Task: estimate the RPBE//rev-vdW-DF2 result for the reaction RhCp(CO)2* + O* → RhCp(CO)* + CO2* on Rh(211) (remark: a bond is so stretched that an adsorbate may be little more than its pieces; the saddle is only one stage's, and another may be higher; the barrier may be far too high, as the path may not begin at the reactant's lowest pose; DFT didn't follow the whole path).
Answer: transition-state energy relative to the separately adsorbed reactants 2.01 eV

Q: What does TASK on r²SCAN geometries give for InP (space group F-43m) doped with 7.3×10²⁰ cm⁻³ O occupying 3.7% of the P sublattice (ordered neutral dopants, r2SCAN+rVV10 lattice parameters of the pristine host, spin-orbit coupling neglected) (remark: not checked against measurements; its carriers are neither clearly free nor bound)?
A: The calculated average energy of the dopant-induced band in the gap above E_v is 1.39 eV, the calculated in-gap impurity band minimum (energy above the VBM) is 0.56 eV, the calculated E_top − E_VBM for the impurity band in the gap is 1.74 eV, the electron filling of the in-gap dopant band is 50 %, the O-projected weight of the in-gap impurity band is 8 % and the combined contribution of the sites adjacent to the O dopant to the in-gap defect band is 39 %.